HSE06 on r²SCAN geometries predicts that substitutional C on the Si site at the Lomer dislocation core in cubic Si (Fd3̄m) (Burgers vector 1/2⟨110⟩, line along ⟨110⟩, glide plane (001), core structure: 5/7 ring, one defect per 15.4 Å of line) (remark: the same calculation in r2SCAN missed its lab check; the crystal between the cell's cores is strongly sheared) has a defect–dislocation interaction energy, attraction counted as positive, Fermi energy 0.23 eV above the valence band edge of 1.90 eV and a defect–dislocation interaction energy, attraction counted as positive, Fermi energy 0.93 eV above the valence band edge of 1.90 eV.
r2SCAN meta-GGA predicts that substitutional Ga on the As site at the As-core 30° Shockley partial in cubic GaAs (F4̄3m) (Burgers vector 1/6⟨112⟩, line along ⟨110⟩, glide plane (111), core structure: glide set, with its core atoms paired along the line, one defect per 16.0 Å of line) (remark: this method missed its lab check in Si; includes the potential of a charged line, which depends on the cell) has a defect–dislocation binding energy for q = -1, positive for attraction of 1.21 eV and a defect–dislocation binding energy for q = -2, positive for attraction of 1.21 eV.
r2SCAN meta-GGA gives boron replacing silicon at the carbon-core 90° Shockley partial basal dislocation in hexagonal SiC (P6₃mc) (4H polytype, Burgers vector 1/3⟨1-100⟩, line along ⟨11-20⟩, glide plane (0001), core structure: glide set, with the double-period reconstruction, one defect per 12.3 Å of line) (remark: this method missed its lab check in Si) a defect–dislocation interaction energy, attraction counted as positive, Fermi energy 0.48 eV above the valence band edge of 1.00 eV and a defect–dislocation interaction energy, attraction counted as positive, Fermi energy 2.4 eV above the valence band edge of 0.46 eV.
r²SCAN on PBEsol geometries predicts that Mo-site Cu impurity at the screw dislocation (b = 1/2⟨111⟩) in cubic Mo (Im3̄m) (Burgers vector 1/2⟨111⟩, line along ⟨111⟩, one defect per 8.1 Å of line) (remark: this method missed its lab check in other metals) has a defect–dislocation binding energy, positive for attraction of 0.81 eV.